DFT results

InMnF3 in R3m | PBEsol | formation enthalpy: -1.92 eV atom⁻¹
HfWN2 in C2/m | AM05 | formation enthalpy: -0.93 eV atom⁻¹
Mn5Co4Pd in P4/mmm | PET-OMat-S (machine-learned potential) (remark: without LO-TO splitting) | highest-frequency Γ mode without LO–TO splitting: 302 1/cm
MgCd2Se3 in P63mc | PBE | E_rel (reference: P3m1 ordering, 33% unlike pairs): 0.129 meV atom⁻¹
CaMgNCl in I-4m2 | PBE+rVV10L | theoretical minimum direct band gap: 1.348 eV
AsGa4AlN6 in P3m1 | PET-MAD-S 1.6 (machine-learned potential) | V/N: 11.9 Å³/atom
ordered Ge0.5Si1.5C3 in Cm | MACE-MPA-0 (machine-learned potential) (remark: doubtful: this method may have relaxed the cell to another structure than the given one) | lowest zone-centre optic mode frequency (negative when imaginary): 94.91 1/cm
CaHCl in P63/mmc | PBE | theoretical minimum direct band gap: 3.935 eV
MnFe6Ni in P4/mmm | MACE-MPA-0 (machine-learned potential) | formation enthalpy: 0.05 eV atom⁻¹
iron in Fm-3m | r²SCAN (remark: doubtful) | density of electronic states g(E) within roughly 0.2 eV on either side of the Fermi level: 1.577 states/eV per atom | mean Fermi speed: 3.820 10⁵ m/s
HfO2 in P42/nmc, -3.6% biaxial strain in the (100) plane, other dimensions held | HSE06@PBE | theoretical band gap: 6.28 eV [observed: unstrained HfO2 (phase not stated): band gap 5.8 eV (approximate)]
CrTeMo2O12 in I4mm | PET-OMAD-S (machine-learned potential) | V/N: 14.4 Å³/atom
ordered Ge0.625Si0.375 in P3m1, under 2 GPa pressure | PBE | unit-cell parameter a: 3.951 Å | c: 12.98 Å | mass density: 4.235 g/cm³ | average nearest-neighbour interatomic distance: 2.410 Å | distance from silicon to the closest atom in its first coordination shell: 2.375 Å | maximum distance from Si to its first-shell neighbors: 2.418 Å
CuPt-ordered GaP0.5As0.5 | PBE | V/N: 22.3 Å³/atom
Ge2C in I-4m2 | r²SCAN | theoretical band gap: 0.00 eV
LaSnAlTiO6 in F-43m | PBEsol | conduction-band effective mass: 1.36 m_e
rubidium bromide in Pm-3m, biaxially strained by -1% in the (001) plane | PBEsol+D3(BJ) | E(ε) − E(0): 1.048 meV atom⁻¹ | mean in-plane normal stress in the tension-positive convention: -0.493 GPa
Cs2CrS2 in Ibam | PBEsol | magnetization M: 0.80 μ_B/atom
ordered Zr0.25Ti1.75N in Amm2, ε_[001] = -2%, uniaxial | PET-MAD-S 1.6 (machine-learned potential) (remark: without LO-TO splitting) | highest-frequency Γ mode without LO–TO splitting: 678 1/cm
WCo in Pm-3m | LDA (VWN) | density of electronic states g(E) within roughly 0.4 eV on either side of the Fermi level: 1.587 states/eV per atom | highest spin moment of any atom: 0.815 μ_B
SrMn2BiO6 in I4mm, NM calculation | PBEsol | unit-cell parameter a: 5.489 Å | c: 7.261 Å | mass density: 7.627 g/cm³ | average nearest-neighbour interatomic distance: 1.983 Å
CSi3 in P3m1 | GFN1-xTB (tight binding) | second-order elastic constant C44: 50.82 GPa
AlBNP in P3m1 | PBEsol+SOC | theoretical band gap: 1.11 eV
B2CO in P3m1 | LAK (remark: doubtful: it includes the strain energy of another functional's geometry) | formation enthalpy: -0.82 eV atom⁻¹